LaPtIn in P-62m, no. 189, r2SCAN structure by LAK + Boltzmann transport with a constant mean free path (remark: the same calculation in r2SCAN missed its lab check) -> apparent carrier density from the size of the mean Hall coefficient at 295 K 2.14 ×10²² cm⁻³, Hall mobility at 295 K per nm of mean free path 1.54 cm²/(V s)
KHg in P-1, no. 2, r2SCAN structure, axes a < b < c by HSE06 + Boltzmann transport with a constant mean free path (remark: the same calculation in r2SCAN missed its lab check; so anisotropic that a polycrystal's value can lie far from the mean) -> apparent carrier density from the size of the mean Hall coefficient at 295 K 1.89 ×10²² cm⁻³, Hall mobility at 295 K per nm of mean free path 0.807 cm²/(V s)
Bi2Te3-type indium(III) telluride, r2SCAN structure by r2SCAN + Boltzmann transport with a constant mean free path (remark: this method missed its lab check; without dispersion, so weakly bound layers or chains may lie too far apart; the bands' parts of the mean Hall coefficient nearly cancel, so unequal scattering could change even its sign; so anisotropic that a polycrystal's value can lie far from the mean) -> apparent carrier density from the size of the mean Hall coefficient at 295 K 0.742 ×10²² cm⁻³, Hall mobility at 295 K per nm of mean free path 1.34 cm²/(V s)
YZnGa in P6_3/mmc, no. 194, r2SCAN structure by PBEsol + Boltzmann transport with a constant mean free path (remark: the same calculation in r2SCAN missed its lab check) -> apparent carrier density from the size of the mean Hall coefficient at 295 K 6.33 ×10²² cm⁻³, Hall mobility at 295 K per nm of mean free path 0.512 cm²/(V s)
AuCd3 in P6_3cm, no. 185, r2SCAN structure by HSE06 + Boltzmann transport with a constant mean free path (remark: the same calculation in r2SCAN missed its lab check) -> apparent carrier density from the size of the mean Hall coefficient at 295 K 5.42 ×10²² cm⁻³, Hall mobility at 295 K per nm of mean free path 0.730 cm²/(V s)
KAu4Sn6 in Fddd, no. 70, r2SCAN structure, axes a < b < c by HSE06 + Boltzmann transport with a constant mean free path (remark: the same calculation in r2SCAN missed its lab check; so anisotropic that a polycrystal's value can lie far from the mean) -> apparent carrier density from the size of the mean Hall coefficient at 295 K 0.749 ×10²² cm⁻³, Hall mobility at 295 K per nm of mean free path 3.20 cm²/(V s)
Y2Mo3Si4 in P2_1/c, no. 14, r2SCAN structure, axes c < a < b by HSE06 + Boltzmann transport with a constant mean free path (remark: the same calculation in r2SCAN missed its lab check) -> apparent carrier density from the size of the mean Hall coefficient at 295 K 0.260 ×10²² cm⁻³, Hall mobility at 295 K per nm of mean free path 3.54 cm²/(V s)
Hf4CuSi4 in C2/m, no. 12, r2SCAN structure, axes b < c < a by LAK + Boltzmann transport with a constant mean free path (remark: the same calculation in r2SCAN missed its lab check) -> apparent carrier density from the size of the mean Hall coefficient at 295 K 0.980 ×10²² cm⁻³, Hall mobility at 295 K per nm of mean free path 2.99 cm²/(V s)
Y2RhSi3 in P6_3/mmc, no. 194, r2SCAN structure by PBEsol + Boltzmann transport with a constant mean free path (remark: the same calculation in r2SCAN missed its lab check) -> apparent carrier density from the size of the mean Hall coefficient at 295 K 0.809 ×10²² cm⁻³, Hall mobility at 295 K per nm of mean free path 2.51 cm²/(V s)
LaRu2Si2 in I4/mmm, no. 139, r2SCAN structure by r2SCAN with spin–orbit coupling + Boltzmann transport with a constant mean free path (remark: the same calculation in r2SCAN missed its lab check; so anisotropic that a polycrystal's value can lie far from the mean) -> apparent carrier density from the size of the mean Hall coefficient at 295 K 2.13 ×10²² cm⁻³, Hall mobility at 295 K per nm of mean free path 1.72 cm²/(V s)
B2 ZrRu in Pm-3m, r2SCAN structure by LAK + Boltzmann transport with a constant mean free path (remark: the same calculation in r2SCAN missed its lab check) -> apparent carrier density from the size of the mean Hall coefficient at 295 K 2.31 ×10²² cm⁻³, Hall mobility at 295 K per nm of mean free path 1.51 cm²/(V s)
PdAl2 in Fm-3m, no. 225, r2SCAN structure by LAK + Boltzmann transport with a constant mean free path (remark: the same calculation in r2SCAN missed its lab check) -> apparent carrier density from the size of the mean Hall coefficient at 295 K 11.5 ×10²² cm⁻³, Hall mobility at 295 K per nm of mean free path 0.690 cm²/(V s)